First-principles data

Calculations on the band of the bend of OH bonded to La and Si (the 2nd highest in wavenumber of 3 such; one mode per cell) at the reacting site before the step La-O-H* + Hf(NMe2)4 → La-O-Hf(NMe2)3* + HNMe2 (earlier: LaCp3 binds at O-H and loses Cp as CpH, then H2O replaces the grafted group's Cp with OH, releasing CpH (twice)) on Q³ α-cristobalite SiO2(101) surface (4.9 SiOH nm⁻²) (lateral cell size 1.6 nm²) with r2SCAN+rVV10 (remark: such values missed their lab check in r2SCAN+rVV10; other bonds also changed, which the equation doesn't show) yield a harmonic wavenumber of 973 cm-1.